crystal & symmetry & case & functional & remark & result & observed \\
\hline
Mg2O8Ti3 & #186 & - & r²SCAN & - & crystallographic density D_x 3.76 g/cm³; E_hull (compound itself excluded from the hull) 48 meV per atom; cohesive energy 6.31 eV per atom & - \\
(100) As4Ni4V3 surface & #6 & - & r²SCAN & - & r2SCAN-calculated hydrogen adsorption energy ΔE_H -0.32 eV; CO adsorption energy (r2SCAN) -1.442 eV; r2SCAN adsorption energy of H relative to that of CO 1.12 eV & - \\
Co4FeGa & #156 & - & r²SCAN & - & crystallographic density D_x 8.75 g/cm³; E_hull (compound itself excluded from the hull) 33 meV per atom; cohesive energy 4.52 eV per atom; density of states at the Fermi level 0.69 per eV per atom & - \\
(0001) Rh5Y surface & #191 & - & r²SCAN & - & surface formation energy 2.1 J m⁻² & - \\
bcc barium & - & spin-unpolarized & r²SCAN & - & crystallographic density D_x 3.50 g/cm³; cohesive energy 2.03 eV per atom; density of states at the Fermi level 1.159 per eV per atom & Ba (Im-3m): density 3.61 g/cm³ (293 K), cohesive energy 42.5 kcal/mol \\
(101) CsN2Ta surface & #122 & - & r2SCAN+rVV10 & may be polar & surface formation energy 1.5 J m⁻² & - \\
AlNi3O6 & #146 & neutral V_O defect & r²SCAN & - & vacancy-induced change in total magnetic moment 2 μB & - \\
8H-Ba2CrO6Ta & - & - & r2SCAN, with PBEsol+U's ε∞ & - & static k value 25 & - \\